PBEsol gives a (112̄0)-oriented NiAs-type CrTe surface (6.1 Å thin film) a work function of 4.34 eV.
LDA gives a 2D form of α-MoTe₂ (layer count 1) (remark: doubtful: it includes the strain energy of another functional's geometry) a formation energy of -0.24 eV per atom.
PBE gives NiGa2O4 (space group R3m) a calculated gap between filled and empty levels of 0.000 eV.
PBEsol gives a neutral Ge-on-Si antisite (site 4 of 4) in Pt2GeSi (space group Pm) (32-atom cell, from the pure elements) a formation energy of 0.46 eV.
PET-OMat-S (machine-learned potential) predicts that substitutional Se on the P site (SeP) in hexagonal SrCuP (space group P6₃/mmc, hexagonal) (1 out of 8) has a substitution energy of -0.43 eV.
PBE+D3(BJ) predicts that a 2D form of monoclinic ordered W₀.₅Mo₀.₅S₂ (space group Pm, monoclinic) (layer count 1) has an electron affinity of 4.02 eV.
r2SCAN+D3(BJ) gives a 2D form of SnSSe (remark: doubtful) an ionization potential of 6.29 eV.
WC predicts that a slab model of the (110) surface of TlI (t ≈ 15 Å, outermost Tl atoms replaced with K) has an electron affinity of 3.16 eV.